Computed values

PET-OMAD-S (machine-learned potential) predicts that HfZr2MoSi4 (Pmmm) (remark: without LO-TO splitting) has a highest Γ-point phonon frequency of 370 cm-1. CHGNet 0.3.0 (machine-learned potential) predicts that calcite LuBO₃ (#167) ((0001) in-plane biaxial strain of +2%) has a strain energy of 6.924 meV/atom and an average in-plane normal stress (+ tensile, − compressive) of 4.970 GPa.